Simulation summary

compound	functional	remark	result
orthorhombic V₆Si₅ (011)/CsCl-type PrHg (110) junction	r²SCAN+rVV10	-	work of interfacial separation 2.31 J/m²; smallest cross-interface atomic separation 2.56 Å; contact potential 1.05 eV
tetragonal CuInSe₂ (110)/cubic CdS (110) junction	r²SCAN+rVV10	-	work of interfacial separation 1.10 J/m²; smallest cross-interface atomic separation 2.26 Å; potential step due to the interface dipole -0.00537 eV
rhombohedral KHoS₂ (10-11) on top of tetragonal CuGaS₂ (110)	r²SCAN+rVV10 with HSE06 band edges	4f levels left out	valence band offset of the film with respect to the substrate -0.396 eV; conduction band offset of the film with respect to the substrate 0.600 eV
interface between TiW and a-Al₂O₃	r2SCAN	a learned potential made the glass; this method failed a lab check: effective work function on HfO₂	effective workfunction Φ_eff 3.72 eV